First-principles data

When Rh_Ru at the ISF on the (111) plane in cubic Ru [Fm-3m] (relative to its site in the bulk) is calculated with r²SCAN (VASP) (remark: not checked against measurements), the E_seg (hexagonal stacking, 1.1 Å from the fault midplane) is 0.214 eV, the E_seg (cubic stacking, 3.2 Å from the fault midplane) is 0.045 eV, the E_seg (cubic stacking, 5.4 Å from the fault midplane) is -0.019 eV and the E_seg (cubic stacking, 9.8 Å from the fault midplane) is -0.006 eV.
When the reaction GeH4(g) + H* → GeH3* + H2(g) (exchange with a surface group; the molecule's Ge atom gives one of its own H atoms to the leaving group, and takes the surface's) at a surface Si atom on H-covered Si0.5Ge0.5(001)-2×1, strained to the lattice of Si (−2.0%) (2.36 nm² cell) is calculated with ωB97M-V//r²SCAN+rVV10 with a CCSD(T) cluster correction (remark: not checked against measurements; one random arrangement of the alloy), the adsorption energy of the reactant before it reacts (negative values mean binding) is -0.27 eV, the E_rxn (separated products vs. separated reactants) is -0.30 eV, the reaction energy ΔE, separated reactants → adsorbed products (before desorption) is -0.35 eV and the desorption energy of the volatile product is 0.05 eV.
When Ga2S3 (monolayer, structure type α-In2Se3) (at -4% biaxial strain, uniform polarization reversal at fixed lattice) is calculated with r²SCAN (remark: not checked against measurements), the switching barrier is 142.73 meV per 5-atom cell.
We ran PBEsol ΔSCF on r²SCAN geometries on Mg on Hf's site next to a vacancy of O in monoclinic HfO2 [P21/c] (charge 0, on the O site with 3 Hf at 2.04 to 2.14 Å, atom: O with 2 Hf at 2.01 to 2.09 Å and 1 Mg at 2.05 Å, 2.1 Å from the defect) (remark: such values missed their lab check) and found that its oxygen 1s core-electron binding energy minus its value at the same site in the defect-free lattice is -0.56 eV and its O 1s core-level binding energy shift relative to the average over O sites in the perfect crystal is -0.80 eV.
When CHC/TiN(100), N/Ti-terminated surface (1.07 nm² cell) is calculated with optB88-vdW//rev-vdW-DF2 (remark: not checked against measurements; at best metastable in rev-vdW-DF2; a forced packing, past saturation), the E_f per adsorbate at 11.2 nm⁻² (average, referenced to CH4(g) and H2(g)) is 4.72 eV.
We ran LAK on r²SCAN geometries on an O atom (bonded to 2 In and 1 Zn at 1.92 to 2.08 Å) in amorphous InGaZnO4 of low density (5.53 g/cm³) (defect-free, quenched sample 4) (remark: such values missed their lab check; a learned potential made the glass) and found that its nuclear quadrupole coupling constant C_Q of ¹⁷O is -4.19 MHz.
When an ordered monolayer of the carboxylic acid C3H6O2 (R-COOH → RCOO* + ½ H2, R = ethyl) on unmodified molybdenum (110) (4.77 molecules per nm², 1 per cell) is calculated with rev-vdW-DF2 (remark: a carboxylate has bent over, and binds through its carbon too), the mean count of surface attachment bonds is 6 per molecule, the mean O_ads–Mo_surf bond length is 2.17 angstrom and the mean C_ads–Mo_surf bond length is 2.46 angstrom.
We ran ωB97M-V//ωB97X-D3(BJ) on the formation of the WCl3⁺/S⁻ ion pair in electron collisions with free WSCl3 molecules (remark: not checked against measurements; a ground state's spin is unsure) and found that its thermodynamic threshold (T = 0 K) is 10.94 eV.
When the isolated neutral Co–Xe diatomic system (lowest electronic state found, head-on collision, by centre-of-mass energy) is calculated with scalar-relativistic ωB97M-V (remark: not checked against measurements), the turning-point distance for a collision energy of 1000 eV is 0.627 angstrom and the turning-point distance for a collision energy of 3000 eV is 0.451 angstrom.
We ran ωB97M-V/SMD//B3LYP-D4 with no outer waters on [Pt(C5H7O2)(H2O)2]+ (solvent: water) (square planar, singlet, ligand bound by 2 carbonyl O; ligand, in any protonation state: acetylacetonate) and found that its Wiberg bond order from Pt to the ligand's carbonyl O is 0.47 and its Pt–OH₂ bond order (Wiberg) is 0.31.
We ran RPBE//rev-vdW-DF2 on H atom transfer from adsorbed CH2NH to the Al-terminated θ-CuAl2(001) surface, leaving CHNH* (remark: not checked against measurements) and found that its energy of reaction with all species adsorbed separately is 0.85 eV.
When the reaction O-H* + RuO4 → O-RuO3(OH)* at a full inhibitor layer of trimethoxy(propyl)silane (bound by Si(nPr)(OMe)3 + H* → SiC5H13O2* + CH4O; 2.8 per nm²) on OH-terminated amorphous SiO2 (4.1 OH nm⁻²) (1.45 nm² cell, gas at 10 Pa) is calculated with transition-state theory on r²SCAN+rVV10 (remark: not checked against measurements; an unconfirmed saddle; one patch of a glass that a learned potential made; the product can fall back, so it assumes a further step that takes 1 s; the slab has a lower form; with estimated vibrations), the log₁₀ of the net reaction rate per surface site (s⁻¹) at 150 °C, side reactions ignored is -27.7, the log₁₀ of the net reaction rate per surface site (s⁻¹) at 250 °C, side reactions ignored is -24.7 and the log₁₀ of the net reaction rate per surface site (s⁻¹) at 350 °C, side reactions ignored is -22.7.